Calculated properties

[r2SCAN] In2O6Rb3Tl in C2/m, no. 12: vibrational free energy (50 K) = 44 meV/atom, vibrational free energy (100 K) = 41 meV/atom, vibrational free energy (200 K) = 26 meV/atom, vibrational free energy (298 K) = 1 meV/atom, vibrational free energy (600 K) = -114 meV/atom, vibrational free energy (1000 K) = -325 meV/atom